Calculated properties

At the HSE06 level, CoNi2Pd3 in R32 shows a total magnetic moment per atom of 0.89 μB per atom.

At the r2SCAN level, ordered Sc0.25Ga0.75N in P-43m (at the lattice parameters of ScAl3N4) shows a calculated band gap E_g of 3.19 eV.